orthorhombic Zr$_{3}$ZnN (Cmcm), (110) surface, 9.5 Å thick film
functional: r²SCAN
average nearest-neighbor distance: 2.312 Å
slab thickness between the outermost nuclei: 8.414 Å
shortest interatomic distance: 2.064 Å

monoclinic Y$_{6}$BSe$_{3}$S$_{2}$ (C2/m), (010) surface, 11.7 Å thick film
functional: r²SCAN
average nearest-neighbor distance: 2.671 Å
slab thickness between the outermost nuclei: 10.18 Å
shortest interatomic distance: 2.466 Å

rhombohedral Sc$_{4}$Ir$_{2}$Rh (R$\bar{3}$m), (0001) surface, 21.9 Å thick film
functional: r²SCAN
average nearest-neighbor distance: 2.728 Å
slab thickness between the outermost nuclei: 20.14 Å
shortest interatomic distance: 2.684 Å

Cs2RuCl6 (Fm-3m), (110) surface, 3.6 Å film
functional: r²SCAN
average nearest-neighbor distance: 2.593 Å
slab thickness between the outermost nuclei: 3.329 Å
shortest interatomic distance: 2.342 Å

AgCd2AlSe4 (I-42m), (100) surface, 12.0 Å film
functional: HSE06
average nearest-neighbor distance: 2.460 Å
slab thickness between the outermost nuclei: 12.42 Å
shortest interatomic distance: 2.330 Å

monoclinic Ni$_{3}$AgSn$_{2}$Bi (Cm), (010) surface, 8.3 Å thick film
functional: r²SCAN
average nearest-neighbor distance: 2.548 Å
slab thickness between the outermost nuclei: 6.531 Å
shortest interatomic distance: 2.396 Å

tetragonal ScHfTi$_{2}$Sb$_{2}$ (I4mm), (100) surface, 5.9 Å thick film
functional: r²SCAN
average nearest-neighbor distance: 2.823 Å
slab thickness between the outermost nuclei: 4.269 Å
shortest interatomic distance: 2.700 Å

orthorhombic boron monoselenide (Fmm2), two-dimensional structure, 1 monolayer
functional: HSE06+D3
average nearest-neighbor distance: 1.894 Å
thickness excluding van der Waals radii: 3.565 Å
unit cell dimension a: 3.219 Å

orthorhombic barium magnesium fluoride (Cmcm), (010) surface, 7.2 Å thick film
functional: HSE06
average nearest-neighbor distance: 2.079 Å
slab thickness between the outermost nuclei: 5.241 Å
shortest interatomic distance: 1.916 Å

tetragonal Y$_{5}$Ru$_{4}$Ni (P4/mmm), (110) surface, 7.1 Å thick film
functional: r²SCAN
average nearest-neighbor distance: 2.854 Å
slab thickness between the outermost nuclei: 4.868 Å
shortest interatomic distance: 2.765 Å

rhombohedral ordered In$_{0.8}$Ga$_{0.2}$Te$_{0.6}$Se$_{0.4}$ (R3m), (010) surface, 6.3 Å thick film
functional: PBEsol
average nearest-neighbor distance: 2.752 Å
slab thickness between the outermost nuclei: 5.339 Å
shortest interatomic distance: 2.367 Å

tetragonal Zr$_{3}$RuFe$_{2}$ (P4/mmm), (101) surface, 9.0 Å thick film
functional: PBEsol
average nearest-neighbor distance: 2.586 Å
slab thickness between the outermost nuclei: 7.764 Å
shortest interatomic distance: 2.469 Å